{"compound": "clean AlN(10-10) surface after uptake of 6.5 H atoms/nm²", "system": "surface unit cell of 0.93 nm²", "method": "rev-vdW-DF2//r²SCAN+rVV10", "shift of the vacuum level from the unmodified surface (against the potential deep in the slab) [eV]": 0.55}
{"compound": "gas-phase reaction Te(OtBu)2 + H2O → Te(OH)(OtBu) + tBuOH", "method": "ωB97M-V//PBE0-D3(BJ)", "remark": "not checked against measurements", "reaction enthalpy at 298 K [kJ/mol]": 10.7, "Gibbs energy of reaction at 298 K and 1 bar [kJ/mol]": -2, "Gibbs energy of reaction at 500 K and 1 bar [kJ/mol]": -12, "Gibbs energy of reaction at 700 K and 1 bar [kJ/mol]": -22}
{"compound": "amorphous InGaZnO_x (In/Ga/Zn molar ratio 1/3/6)", "system": "Zn atom (bonded to 4 O; to 3 O without the defect; 3.00 Å from the defect) at an O vacancy (charge +2; the missing O was bonded to 1 Ga and 2 Zn; nearest metals Ga at 1.8 Å, Zn at 2.6 Å, Zn at 3.0 Å, Zn at 3.3 Å and Zn at 3.5 Å)", "method": "r2SCAN", "remark": "such values missed their lab check; a learned potential made the glass; includes a lasting rearrangement of the glass", "quadrupole coupling C_Q of ⁶⁷Zn [MHz]": 20.8, "field-gradient asymmetry η": 0.79}
{"compound": "hydrolytic cleavage of the silicon–nitrogen bond of the SiCN model compound Si(CH3)(NH2)2-NHSiH3 by H2O in an aqueous medium", "system": "neat H₂O, associative path, 3 added explicit H₂O", "method": "B3LYP-D4/C-PCM", "remark": "this method missed its lab check; ωB97M-V's Si-N barriers are far below those from measured etch rates", "Gibbs energy rise at 25 °C (between the two points that set ωB97M-V's barrier) [kJ/mol]": 76.6}
{"compound": "aqueous [Mo(OH)5(H2O)]⁻", "system": "octahedral, triplet", "method": "B3LYP-D4/C-PCM with 12 explicit outer waters", "mean bond length from Mo to hydroxide [Å]": 2.020, "mean bond length from Mo to water [Å]": 2.242, "mean number of hydrogen bonds donated to the outer waters": 5.5, "mean number of hydrogen bonds accepted from the outer waters": 7}
{"compound": "gaseous [AlCl2Br]2", "method": "PBE0-D3(BJ)", "shortest Al-Cl distance (centre to ligand) [Å]": 2.076, "longest Al-Cl distance (centre to ligand) [Å]": 2.267, "Al-Br distance (centre to ligand) [Å]": 2.228, "intrinsic atomic orbital charge on the central Al [e]": 0.88, "Bader charge on the central Al [e]": 2.40, "distance between the two central atoms [Å]": 3.167}
{"compound": "an O vacancy near the interface of amorphous HfO2 on amorphous SiO2", "system": "5.4 Å into the amorphous SiO2 from interface 1, total charge +1, reaction: Si-H-Si → Si-Si + H on a nearby anion", "method": "HISS", "remark": "one path at one site in one model; not checked against measurements", "forward barrier [eV]": 2.30, "reverse barrier [eV]": 2.45, "reaction energy (final less initial state) [eV]": -0.15}
{"compound": "amorphous phase of HfAl2O5", "system": "reaction Al-O + HF → Al-F + H-O of one molecule with one Al-O bond, representative scissile bond of 1.74 Å, attacked Al center 4-fold coordinated by O, departing O 3-fold by Al, angled 111° and 133° from that bond", "method": "PBE0-D3(BJ) on r²SCAN+rVV10 geometries", "remark": "the same calculation in r2SCAN+rVV10 missed its lab check on reaction energies; a learned potential made the glass; other bonds change too; the search is unsure in glasses with a metal; the molecule splits at another bond first; the attacked bond doesn't fully break", "reaction energy (from the free gas and the empty glass, negative if favourable) [eV]": -0.21}
{"compound": "Al(Me-amd)(CH3) adsorbed on Ru(10-11)", "system": "Me-amd: N,N'-dimethylacetamidinate", "method": "rev-vdW-DF2", "shortest bond from adsorbate Al to surface Ru [Å]": 2.52, "shortest bond from adsorbate N to surface Ru [Å]": 2.11, "shortest bond from adsorbate C to surface Ru [Å]": 2.17, "Al-C bond length within the adsorbate [Å]": 1.98, "Al-N bond length within the adsorbate [Å]": 1.95, "longest C-N bond length within the adsorbate [Å]": 1.48}
{"compound": "the reaction C2H6* → C2H5* + H* on Ni(111)", "method": "harmonic transition-state theory on optB88-vdW//rev-vdW-DF2", "remark": "the same calculation in rev-vdW-DF2 missed its lab check on barriers", "log10 of the forward rate constant in s⁻¹ (200 °C)": 4.2, "log10 of the forward rate constant in s⁻¹ (300 °C)": 5.5, "log10 of the forward rate constant in s⁻¹ (400 °C)": 6.4, "log10 of the backward rate constant in s⁻¹ (300 °C, per site at unit coverages)": 8.2, "log10 of the reaction probability per collision from the gas (300 °C)": -5.9}
{"compound": "(001)-(2×1) surface of Si0.5Ge0.5, hydrogen-terminated away from the reaction site", "system": "reaction SiH2Cl2(g) → SiH2Cl* + Cl* (dissociative adsorption) at the two atoms of one dimer (bare Si and bare Si), surface cell area 2.46 nm²", "method": "transition-state theory on r²SCAN+rVV10", "remark": "this method missed its lab check on barriers; one random arrangement of the alloy", "log10 of the rate of crossing the barrier in s⁻¹ (from the gas at 1 Torr, per free site, 400 °C)": 2.7, "log10 of the rate of crossing the barrier in s⁻¹ (from the gas at 1 Torr, per free site, 600 °C)": 2.5, "log10 of the rate of crossing the barrier in s⁻¹ (from the gas at 1 Torr, per free site, 800 °C)": 2.3, "log10 of the rate of crossing the barrier in s⁻¹ (from the gas at 1 Torr, per free site, 1000 °C)": 2.3, "log10 of the rate constant of crossing the barrier in s⁻¹ (from the adsorbed state, 400 °C)": 10.9, "log10 of the rate constant of crossing the barrier in s⁻¹ (from the adsorbed state, 600 °C)": 11.1}
{"compound": "B substituting for Si at the coincidence interface of C54 TiSi2(001) with two sheets of graphene", "system": "one solute atom per 0.59 nm², matched at 1:4 surface cells, rotated by 0.1°, graphene strained by -2.8% and -3.4%, with a the shortest axis and c the longest", "method": "rev-vdW-DF2", "remark": "not checked against measurements; an idealized interface, with no sites tried inside the graphene", "segregation energy from a substitutional site in bulk TiSi2 (negative if bound) (most stable site) [eV]": -1.21}
{"compound": "slab model of the monoclinic ZrO2 (010) surface (P21/c, free-standing, 6 cation layers)", "system": "2 O per face in a 27 Å² surface unit cell, each replaced with 2 F", "method": "r²SCAN+rVV10", "remark": "not checked against measurements; the k-mesh can miss a band edge", "electron affinity (from the bulk band edge, mean of both faces) [eV]": 4.90}
{"compound": "reaction Rh(acac)(cod)* → Rh(CH3C(O)CHC(CH2)O)(cod)* + H* on Rh(111)", "system": "acac: acetylacetonate, cod: 1,5-cyclooctadiene", "method": "harmonic transition-state theory on RPBE//rev-vdW-DF2", "remark": "the reactant is unbound in this method, so this means little", "log10 of the forward rate constant in s⁻¹ (200 °C)": 8.3, "log10 of the forward rate constant in s⁻¹ (300 °C)": 9.1, "log10 of the forward rate constant in s⁻¹ (400 °C)": 9.7}
{"compound": "monoclinic Ga2O3", "system": "nearest-neighbor H_i–V_Ga pair, charge -1, spin 1/2, on the Ga site with 4 O at a mean 1.84 Å, about Cs symmetry, nucleus: Ga with 6 O at 1.95 to 2.05 Å, part of the defect, 3.66 Å from the atom with the most spin", "method": "DD-PBE0 on HSE06 geometries", "quadrupole coupling eQVzz/h of ⁶⁹Ga [MHz]": 18.7, "net spin on the atom (in its Voronoi cell) [electrons]": 0.000}
{"compound": "model native oxide of Mo: a-MoO3, 4.1 OH nm⁻²", "system": "reaction O-[C6H11]* + MoO2Cl2 → O-MoO2Cl* + [C6H11]Cl at a full inhibitor layer of 3-hexyne (bound by hexyne + H* → C6H11*; 2.7 per nm²), less one molecule per cell,, 1.46 nm² surface unit cell, gas-phase pressure of 10 Pa", "method": "transition-state theory on HSE06-D3(BJ)//r²SCAN+rVV10", "remark": "not checked against measurements; an unconfirmed saddle; one patch of a glass that a learned potential made; with estimated vibrations", "log10 of the rate constant of the reaction from the adsorbed state in s⁻¹ (400 °C)": -3.9}
{"compound": "clean Cu(111)", "system": "B atom (bonded to 3 Cl, and to 3 Cu of the surface) of intact adsorbed BCl3, areal coverage of 1.14 per square nanometer", "method": "r²SCAN+rVV10", "bond length B-Cl [Å]": 1.87, "shortest bond length B-Cu (to the surface) [Å]": 2.31, "longest bond length B-Cu (to the surface) [Å]": 2.32, "height above the adsorbate-free surface's top heavy atom [Å]": 1.9}
{"compound": "Gd-substituted Ga0.75Sc0.25N in the zinc blende structure, with a Gd cation site fraction of 8.33%", "system": "zero stress, one Ga32Sc12Gd4N48 special quasirandom structure (SQS)", "method": "r²SCAN+rVV10", "mean Bader charge of Ga [e]": 1.61, "mean Bader charge of Sc [e]": 1.87, "mean Bader charge of Gd [e]": 1.86, "mean Bader charge of N [e]": -1.70}
{"compound": "hydroxylated wurtzite ZnO(0001), with 5.6 bridging OH per nm²", "system": "Zn atom (in HOZn; bonded to O, and to 2 O of the surface) of the adsorbed product of the step O-ZnEt* + H2O → O-Zn(OH)* + C2H6 (earlier: ZnEt2 binds at O-H and loses Et as C2H6), coverage 0.92 per nm²", "method": "HSE06 ΔSCF on r²SCAN+rVV10 geometries", "remark": "not checked against measurements; the slab has an unscreened polarization field; the product may have lower forms", "core-level Zn 2p3/2 binding-energy shift (relative to Zn bonded to 2 C in gaseous ZnEt2) [eV]": -3.23}
{"compound": "defect complex V_O + 2 H near the heterointerface of an amorphous SiO2 film on amorphous InGaZnO4", "system": "in the amorphous SiO2, 0.3 Å away from interface 1", "method": "HSE06", "remark": "one site in one model; a nearby site is lower; a lower state of another sort isn't counted; the passivant doesn't stay bonded at the defect; its depth differs with its charge; not checked against measurements", "binding energy (positive if bound) relative to 2 separate atoms of interstitial H 4.1 Å into the amorphous SiO2 (Fermi level at the VBM of amorphous InGaZnO4) [eV]": 0.32}
{"compound": "Al3Ta", "space_group": "I4/mmm, tetragonal", "system": "(103) face, outer planes as cut: Al/Al/Ta/Al at depths of 0.0/0.6/1.1/1.7 Å, axes: 3.8 × 3.8 × 8.6 Å", "method": "rev-vdW-DF2", "remark": "not checked against measurements", "work function [eV]": 4.50, "experiment": "Al3Ta (phase not stated): work function 3 eV (1500 K, approximate)"}
{"compound": "gaseous VMe3", "system": "name: trimethylvanadium", "method": "ωB97M-V without VV10//ωB97X-D3(BJ)", "remark": "not checked against measurements", "mean static electronic polarizability [Å³]": 12.1}
{"compound": "interstitial O2 molecule in InGaZnO4 (amorphous, low density, 5.53 g/cm³)", "system": "cavity-adjacent position occupied in the 0 charge state by spin-triplet O2, both O atoms uncoordinated by metal", "method": "HSE06 (relaxed in HSE06)", "remark": "a learned potential made the glass; not checked against measurements, and a related check on crystals missed; one site in one model; includes a lasting rearrangement of the glass", "transition level below conduction band (0/-1) [eV]": 0.51, "transition level below conduction band (-1/-2) [eV]": 0.66}
{"compound": "amorphous InGaZnO_x (In/Ga/Zn molar ratio 1/4/1)", "system": "O atom (bonded to 3 Ga; 3.96 Å from the defect) at an O vacancy (charge 0; the missing O was bonded to 1 In and 2 Ga; nearest metals Ga at 1.3 Å, Ga at 1.7 Å, In at 2.5 Å, Ga at 3.1 Å and Ga at 3.4 Å)", "method": "HSE06 on r²SCAN geometries", "remark": "such values missed their lab check; a learned potential made the glass", "quadrupole coupling C_Q of ¹⁷O [MHz]": 5.14}
{"compound": "SiC", "space_group": "P63mc, hexagonal", "system": "slip by 1/3[-1100] on the (0001) plane, 4H polytype, glide set", "method": "PBEsol on r²SCAN geometries", "remark": "not checked against measurements", "unstable stacking fault energy (relaxed only along the normal) [mJ/m²]": 3001, "fault energy after the whole slip (relaxed only along the normal) [mJ/m²]": 20.0}
{"compound": "bare Al(111)", "system": "Si atom (in C2H6Si; bonded to 2 C, and to 2 Al of the surface) of the adsorbed product of the step SiMe3* → SiMe2* + Me* (earlier: SiMe3(NMe2) dissociates at its bond to NMe2), coverage 0.91 per nm²", "method": "r²SCAN ΔSCF on r²SCAN+rVV10 geometries", "remark": "not checked against measurements; the product may have lower forms", "core-level Si 2p3/2 binding-energy shift (relative to Si bonded to N and 3 C in gaseous SiMe3(NMe2), after adding the adsorbate-free surface's work function) [eV]": -2.68, "initial-state part of the Si 2p3/2 shift (relative to Si bonded to N and 3 C in gaseous SiMe3(NMe2), after adding the adsorbate-free surface's work function) [eV]": 0.49, "final-state (screening) part of the Si 2p3/2 shift (relative to Si bonded to N and 3 C in gaseous SiMe3(NMe2), after adding the adsorbate-free surface's work function) [eV]": -3.17}
{"compound": "amorphous InGaZnO_x (In/Ga/Zn molar ratio 5/1/6)", "system": "O atom (bonded to 2 In and 1 Zn at 1.89 to 2.03 Å), melt-quench model no. 3, without defects", "method": "LAK on r²SCAN geometries", "remark": "such values missed their lab check; a learned potential made the glass", "quadrupole coupling C_Q of ¹⁷O [MHz]": 5.14}
{"compound": "H2 on the 2×1 reconstructed Si(100) surface terminated by one Cl per dimer atom", "system": "molecular adsorption, coverage 0.85 nm⁻²", "method": "HSE06-D3//r²SCAN+rVV10", "remark": "not checked against measurements", "adsorption energy (negative if bound) [eV]": -0.06}
{"compound": "gaseous IrCl2(OH)⁻", "system": "doublet, anion of: dichloro(hydroxo)iridium", "method": "ωB97X-D3(BJ)", "highest Hirshfeld spin population on one Cl atom": 0.07, "Hirshfeld spin population on the hydroxo ligand": 0.13}
{"compound": "amorphous Si3N4 with 4.3 NH2 and 4.3 NH per nm², carrying the product of RuO4 → RuO4* (with new covalent bonds)", "system": "H2 adsorbed, 1.16 nm² surface unit cell", "method": "r²SCAN+rVV10", "remark": "one patch of a glass that a learned potential made; the precursor's own reaction is doubtful; the slab has a lower form", "change in the cell's dipole moment on adsorption (positive if its positive end points outward) [e Å]": -0.01, "zero-point correction to the adsorption energy [eV]": 0.05, "harmonic entropy of adsorption (250 °C, 1 bar) [J/(mol K)]": -75}
{"compound": "zinc-blende BN", "system": "Si_B center, ground-state configuration in each charge state", "method": "HSE06", "remark": "not checked against measurements", "transition level above valence band (+1/-1) [eV]": 5.77, "pressure coefficient of the transition level's height above the valence band (+1/-1) [meV/GPa]": 11, "pressure coefficient of the transition level's depth below the conduction band (+1/-1) [meV/GPa]": -8}
{"compound": "clean Co(0001)", "system": "C atom (in CH3; bonded to 3 H, and to 3 Co of the surface) of reacted AlMe2Cl (split into CH3Al (on Co), CH3 (on Co) and Cl (on Co)), areal coverage of 1.19 per square nanometer", "method": "r²SCAN ΔSCF on r²SCAN+rVV10 geometries", "remark": "its lab check passed, but had no case like this; other products may be lower", "core-level C 1s binding energy (from the Fermi level, calibrated to one measured line) [eV]": 283.78}